Crystal, System, Theory, Height of the H atom above its initial position at 1.83 fs [Å], Height of the H atom above its initial position at 4.37 fs [Å], Height of the H atom above its initial position at 8.33 fs [Å], Height of the H atom above its initial position at 13.99 fs [Å], Height of the H atom above its initial position at 20.91 fs [Å]
α-cristobalite SiO2(101) with 2.4 OSiMe3 and 2.4 OH per nm², "recoil ejection of H from the surface, PKA: outermost H with 1 H–C bond to the surface, E_PKA = 5.152 eV, direction: outward normal, cell: 1.63 nm², temperature: 0 K, one trajectory", r2SCAN molecular dynamics, 0.53, 1.05, 1.55, 2.04, 2.53